{"formula": "CsAg2PSe4", "sg": "I222, #23", "xc": "r²SCAN+rVV10 shifted to the HSE06 gap", "long-wavelength refractive index": 2.41, "ε_inf": 5.79, "index of refraction at 589 nm": 2.60, "double refraction at long wavelengths": 0.138, "optical birefringence at 589 nm": 0.149, "absorption threshold for vertical transitions at α = 1 μm⁻¹ [eV]": 2.66}
{"formula": "NaCr2MoF8", "sg": "C2/m, #12", "xc": "r²SCAN+U shifted to the HSE06 gap", "long-wavelength refractive index": 1.53, "ε_inf": 2.36, "index of refraction at 589 nm": 1.55, "double refraction at long wavelengths": 0.029, "optical birefringence at 589 nm": 0.034, "V-number": 34}